Compound	Symmetry	Case	Theory	Result
In2GaBNP3	P1, triclinic	(010)-plane biaxial strain: +2%, cell clamped out of plane	r2SCAN	directional harmonic mean hole mass ⟨1/mh*⟩⁻¹ 0.163 m_e; total energy per atom referenced to zero strain 10.36 meV atom⁻¹; avg. in-plane stress (+ = tension) 4.662 GPa
SrSbS4	P-1	-	PBEsol	directional harmonic mean hole mass ⟨1/mh*⟩⁻¹ 0.953 m_e
MgCN2	R-3m	-3% uniaxial strain along [0001], other dimensions held	rev-vdW-DF2	directional harmonic mean hole mass ⟨1/mh*⟩⁻¹ 1.155 m_e; total energy per atom referenced to zero strain 12.80 meV atom⁻¹; uniaxial normal stress (compression negative) -12.28 GPa
Cd2ZnSSe2	Cmc2_1, orthorhombic	-	PBEsol	directional harmonic mean hole mass ⟨1/mh*⟩⁻¹ 0.234 m_e